{"formula": "cobalt", "sg": "P6_3/mmc", "case": "(0001) cleavage through a layer of interstitial H, H coverage 6.37 atoms nm⁻² or 1 per 3 primitive 1×1 cells, no net cell charge, cleavage through a 1.98 Å interlayer gap", "xc": "r²SCAN+rVV10 on rescaled PBEsol geometries", "remark": "not checked against measurements", "change in the rigid work of separation per H atom (from the pure crystal's) [eV]": -0.74, "peak traction (in rigid separation, estimated at PBEsol's peak opening) [GPa]": 33.3, "relative change in the peak traction (from the pure crystal's, estimated at PBEsol's peak opening) [%]": -9.1}
{"formula": "aluminum", "sg": "Fm-3m", "case": "(111) cleavage through a layer of interstitial H, hydrogen sheet concentration 14.52/nm², equivalent to 1 in each primitive planar cell, neutral supercell, split at an interlayer distance of 2.30 Å", "xc": "PBEsol on rescaled r²SCAN geometries", "remark": "not checked against measurements; the guests by themselves already part the crystal", "change in the rigid work of separation per H atom (from the pure crystal's) [eV]": -0.02, "peak traction (in rigid separation, estimated at r2SCAN's peak opening) [GPa]": 15.6, "relative change in the peak traction (from the pure crystal's, estimated at r2SCAN's peak opening) [%]": 28.7}